Simulation summary

r2SCAN ΔSCF on r2SCAN+rVV10 geometries gives a Si atom (in SiH; bonded to H, and to 3 Co of the surface) of the adsorbed product of the step SiH2* → SiH* + H* (earlier: SiH4 dissociates at its bond to H, then the fragment gives H to the face) on bare Co(0001) (coverage 1.19 per nm²) (remark: its lab check passed, but had no case like this; the product may have lower forms) a core-level Si 2p3/2 binding energy (from the Fermi level, calibrated to one measured line) of 99.05 eV.